First-principles data

Task: estimate the PET-OMAD-S (machine-learned potential) result for HfO5W (space group No. 107) (remark: without LO-TO splitting).
Answer: top zone-centre optical mode 1019 1/cm

Q: What does rVV10 give for Ge2Sc2Te5 (space group No. 164) (remark: without LO-TO splitting)?
A: The top zone-centre optical mode is 227 1/cm.